We ran PBEsol on cubic PtRhFeMg(110) (F$\bar{4}$3m, cubic) (6.4 Å thick film) and found that its net magnetic moment is 1.00 μB/atom.

We ran r²SCAN+SOC on monoclinic Zn$_2$SrF$_6$(010) (C2/m, monoclinic) (4.0 Å thick film) and found that its electron affinity is 2.72 eV.

When Ge$_\text{C}$ (next to 3 Mo and 3 Zr) in rhombohedral MoTiZr$_2$C$_4$ (R3m, rhombohedral) (1 of 16 replaced) is calculated with LDA (remark: doubtful: the cell, or its vacuum, may be too small for this result), the density of states within about 0.4 eV of the Fermi level is 0.236 states/eV per atom.

When hexagonal FeVSb (P6$_3$/mmc, hexagonal) is calculated with HSE06 (remark: doubtful: it includes the strain energy of another functional's geometry), the formation energy is 0.15 eV/atom.

When tetragonal MoZrN(110) (P4/nmm, tetragonal) (9.0 Å thick film) is calculated with PBEsol, the calculated band gap is 0.00 eV.

We ran PET-MAD-S 1.6 (machine-learned potential) on monoclinic ScGa$_5$N$_6$ (C2/m, monoclinic) and found that its elastic Debye temperature is 699.9 K.

When Ta6Zn7 (R-3m) is calculated with MACE-MPA-0 (machine-learned potential), the volume is 15.6 Å³/atom.

When tetragonal AlCu$_2$Y$_3$(110) (P4/mmm, tetragonal) (7.3 Å thick film) is calculated with HSE06, the density of states within about 0.2 eV of the Fermi level is 0.771 states/eV per atom.

When orthorhombic SrAs (Immm, orthorhombic) is calculated with r²SCAN, the lattice constant a is 4.655 Å, the lattice constant b is 6.803 Å and the lattice constant c is 8.279 Å.

When Se$_\text{Li}$ in cubic Li$_2$O (lithia) (Fm$\bar{3}$m, cubic) (1 of 16 replaced) is calculated with B3LYP (remark: doubtful: the run may have ended in a false, metastable or unconverged electronic or spin state), the calculated widest gap near the Fermi level is 3.135 eV, the calculated gap between filled and empty levels is 0.000 eV, the net spin moment of the cell is 0.500 μB and the largest spin moment on one atom is 0.199 μB. Experiment gives undoped Li2O (Fm-3m) a band gap of 8.0 eV (single crystal).

When TiCo7Al8 (Fd-3m) (far pair) is calculated with BEEF-vdW, the density of states within about 0.4 eV of the Fermi level is 0.591 states/eV per atom, the spin polarisation near the Fermi level is 29.54 %, the net spin moment of the cell is 4.702 μB and the largest spin moment on one atom is 0.764 μB.

When neutral V$_\text{O}$ (site 3 of 3) in monoclinic NbLaBa$_2$O$_6$ (P2$_1$/c, monoclinic) (40-atom supercell) is calculated with r²SCAN+rVV10 (remark: doubtful: the moment doesn't fit the electron count, so bands are partly filled on this k-mesh), the calculated widest gap near the Fermi level is 2.537 eV and the calculated gap between filled and empty levels is 0.000 eV.

We ran r²SCAN on As$_\text{Sn}$ in antiperovskite SnCo$_3$C (1 of 7 replaced) and found that its density of states within about 0.4 eV of the Fermi level is 0.509 states/eV per atom, its spin polarisation near the Fermi level is -35.36 %, its net spin moment of the cell is 21.16 μB and its largest spin moment on one atom is 1.066 μB.

We ran r²SCAN+SOC on Sr2PtNi3Sb4 (P-4m2) and found that its density of states within about 0.4 eV of the Fermi level is 0.541 states/eV per atom.

We ran r²SCAN on N$_\text{O}$ in tetragonal Al$_2$CO (aluminum monoxycarbide) (I$\bar{4}$2d, tetragonal) (1 of 8 replaced) and found that its lattice constant a is 4.429 Å, its lattice constant c is 9.114 Å, its mean distance from the doped site to its 4 nearest neighbours is 1.900 Å and its change in volume per atom is 0.292 %.

We ran PET-OMat-S (machine-learned potential) on rhombohedral GaTi$_6$C(11$\bar{2}$0) (R$\bar{3}$, rhombohedral) (11.6 Å thick film) and found that its surface energy is 1.82 J/m2.

We ran PBEsol on monoclinic ordered Ba$_{0.5}$Sr$_{1.5}$Cu(110) (C2/m, monoclinic) (4.2 Å thick film) and found that its density of states within about 0.2 eV of the Fermi level is 0.817 states/eV per atom.

We ran N12 on cubic FeYF$_6$ (Fm$\bar{3}$m, cubic) (remark: doubtful: it includes the strain energy of another functional's geometry) and found that its formation energy is -3.14 eV/atom.

When Ge$_\text{C}$ in trigonal Sc$_2$C (discandium carbide) (P$\bar{3}$m1, trigonal) (11.1% Ge-doped) is calculated with HSE06, the density of states within about 0.4 eV of the Fermi level is 0.581 states/eV per atom.

We ran PBEsol on neutral H$_\text{i}$ in triclinic Zr$_4$ScN (P$\bar{1}$, triclinic) (36-atom supercell) and found that its density of states within about 0.4 eV of the Fermi level is 0.931 states/eV per atom.

We ran PBEsol+DMFT on half-Heusler PtTiGe and found that its largest lasting moment of a d shell in the paramagnet is 0.062 μB and its largest instantaneous moment of a d shell is 1.574 μB.

We ran HSE06 on S substituting for P in CuAl3P2Se2 (P-4m2) (1 in 8) (remark: doubtful: it includes the strain energy of another functional's geometry) and found that its substitution energy is 0.83 eV.

We ran PBEsol on Ti$_\text{Fe}$ in CuAl2-type iron distannide (12.5% Ti-doped) (remark: not the ground state) and found that its density of states within about 0.4 eV of the Fermi level is 0.655 states/eV per atom, its spin polarisation near the Fermi level is -29.76 %, its net spin moment of the cell is 9.814 μB and its largest spin moment on one atom is 1.878 μB.

We ran HISS+SOC on monoclinic ZrTl$_4$Te$_4$(110) (C2/m, monoclinic) (8.1 Å thick film) and found that its electron affinity is 3.43 eV.